DFT results

[optB88-vdW//rev-vdW-DF2] RuO₄ on H/Ru(101̄5) at an H precoverage of 14.8 atoms/nm², lateral cell area: 1.35 nm² (remark: the same calculation in rev-vdW-DF2 missed its lab check on clean surfaces; the layer rearranges into a higher form than its reference, and a lower one may exist; it may split as it lands; the layer has a lower arrangement that the search missed): change in adsorption energy relative to the clean surface (positive = weaker binding) = 2.15 eV